Calculations on a normal Si–Si bond close to the interface between a nitrided SiO$_{2}$ film and a (001)-oriented Si substrate (1.2 Å into the Si from interface 1, total charge 0, reaction: Si-Si + H2S → Si-SH + H-Si) with r2SCAN+rVV10 (remark: one path at one site in one model; not checked against measurements) yield an E$_{TS}$ − E$_{IS}$ of 1.79 eV, a reverse activation energy of 0.94 eV and a total-energy change from initial to final state of 0.85 eV. Calculations on an O vacancy near the interface of SiO2 on Si0.75Ge0.25(001) strained to Si (0.1 Å into the amorphous SiO2 from interface 1, total charge 0, reaction: Si-Si + HF → Si-F + H-Si) with RPBE (remark: one path at one site in one model; not checked against measurements) yield an E$_{TS}$ − E$_{IS}$ of 1.62 eV, a reverse activation energy of 2.42 eV and a total-energy change from initial to final state of -0.80 eV. With RPBE, we obtain for a regular Si-O bond near the interface of SiO2 on the polar faces of 4H-SiC (1.7 Å into the amorphous SiO2 from interface 1, the Si face, (0001), of 4H-SiC against SiO2, total charge 0, reaction: Si-O + H2 → Si-H + H-O) (remark: one path at one site in one model; not checked against measurements) an E$_{TS}$ − E$_{IS}$ of 2.70 eV, a reverse activation energy of 1.03 eV and a total-energy change from initial to final state of 1.67 eV.